The (11-20) facet of AlAs$_3$GaIn (space group P3m1, trigonal) (slab thickness = 4.2 Å) was studied in DFT-PBE, where its electron affinity (EA) equals 3.57 eV.
The (0001) facet of quartz-type germanium dioxide (slab thickness = 5.7 Å) was studied in DFT-PBEsol, where its electron affinity (EA) equals 6.06 eV.
A sheet of MoSTe was studied in PW91 (remark: doubtful), where its electron affinity (EA) equals 4.92 eV.
The (111) surface of C (space group Fd-3m) (18.6 Å film, hydrogen-capped) was studied in DFT-PBE, where its electron affinity (EA) equals 0.83 eV.
Within DFT (r2SCAN), a nanosheet of HfSSe is found to have an electron affinity (EA) of 5.13 eV.
The (100) facet of BaCuGaP$_2$ (space group I-4m2, tetragonal) (slab thickness = 7.9 Å) was studied in DFT-PBE, where its electron affinity (EA) equals 3.35 eV.
Within PBE+D3, the (010) surface of GaAlP2 (space group Pmc21) (6.7 Å film) is found to have an electron affinity (EA) of 3.84 eV.
The (0001) surface of GaInO3 (space group R-3) (9.4 Å film) was studied in DFT-PBE, where its electron affinity (EA) equals 4.58 eV.
The (010) facet of M-type lutetium tantalate (slab thickness = 16.3 Å) was studied in DFT-PBE, where its electron affinity (EA) equals 3.66 eV.
Within DFT-PBE, the (100) surface of In2Ga3As5 (space group Imm2) (4.2 Å film) is found to have an electron affinity (EA) of 3.67 eV.
Within DFT-PBE, the (110) facet of MgO$_2$Zn (space group P4/mmm, tetragonal) (slab thickness = 6.4 Å) is found to have an electron affinity (EA) of 3.43 eV.
Within DFT-PBE, a slab cut parallel to the (10-10) plane of zinc sulfide (ZnS) (~10 Å thick, outermost S replaced by Se) is found to have an electron affinity (EA) of 3.75 eV.
Within DFT-PBEsol, the (10-10) surface of LiSbTe2 (space group P-3m1) (11.1 Å film) is found to have an electron affinity (EA) of 4.23 eV.
The (11-20) surface of Zn5Se4Te (space group R3m) (4.0 Å film) was studied in SCAN, where its electron affinity (EA) equals 2.99 eV.
The (11-20) facet of Cl$_2$CuNa (space group P3m1, trigonal) (slab thickness = 8.1 Å) was studied in r2SCAN+D3(BJ), where its electron affinity (EA) equals 2.07 eV.
The (11-20) facet of CdMgSe$_5$Zn$_3$ (space group R3m, rhombohedral) (slab thickness = 8.2 Å) was studied in WC, where its electron affinity (EA) equals 3.91 eV.
A nanosheet of In$_2$SSe (space group P6$_3$mc, hexagonal) (3L) was studied in PW91 (remark: doubtful), where its electron affinity (EA) equals 4.67 eV.
Within DFT (r2SCAN), a slab cut parallel to the (110) plane of aluminum arsenide (AlAs) (~12 Å thick, outermost As replaced by Sb) is found to have an electron affinity (EA) of 4.23 eV.
Within r2SCAN+D3(BJ), a nanosheet of SSeSn (space group C2/m, monoclinic) (3L) is found to have an electron affinity (EA) of 5.22 eV.
Within DFT-PBE, the (11-20) facet of Al$_2$AsSb (space group R3m, rhombohedral) (slab thickness = 4.2 Å) is found to have an electron affinity (EA) of 3.68 eV.
The (11-20) facet of AlGaSb$_2$ (space group R3m, rhombohedral) (slab thickness = 8.8 Å) was studied in PBE0@PBE, where its electron affinity (EA) equals 3.44 eV.
The (10-10) surface of SiC (space group P63/mmc) (4.9 Å film) was studied in DFT-PBEsol, where its electron affinity (EA) equals 5.76 eV. In the lab, SiC (4H, P63mc) shows an electron affinity of 3.17 eV.
Within PBE0@PBE, the (010) facet of Cd$_3$HgTe$_5$Zn (space group Cm, monoclinic) (slab thickness = 6.8 Å) is found to have an electron affinity (EA) of 3.18 eV.
Within DFT-PBE, a sheet of Hf4S3TeSe4 is found to have an electron affinity (EA) of 4.97 eV.